formula	space group	functional	shear modulus G [GPa]	Young's modulus [GPa]	experiment
Sc2PtSn	P21/m	r2SCAN+rVV10	51	131	-
Ca3Al2N4	P212121	r2SCAN	76	187	-
CsZnF4	C2/c	r2SCAN	19	48	-
double perovskite Ba2ZnMoO6	-	r2SCAN	63	165	-
t-triiron boride	I-4	r2SCAN	95	246	Fe3B (amorphous): Young's modulus 185 GPa (at magnetic saturation)
η-carbide-type Ti3Cu3O	-	r2SCAN	83	215	-
chalcopyrite zinc silicon arsenide	I-42d	r2SCAN	49	121	-
fluorite-type radium fluoride	-	r2SCAN	22	59	-
HfVO4	C2/m	r2SCAN	53	142	-
NaCdGe	P21/c	r2SCAN	20	51	-
Zr5Si2As2	Cmce	r2SCAN	49	130	-
Cd4BeS5	I-4	r2SCAN	23	62	-
RbTl2In2	I4/mmm	r2SCAN+rVV10	11	29	-
DyPdGe	Imm2	r2SCAN	51	132	-
ScNi31	I4/mmm	r2SCAN	97	252	-
Ti3RuO8	Immm	r2SCAN	110	286	-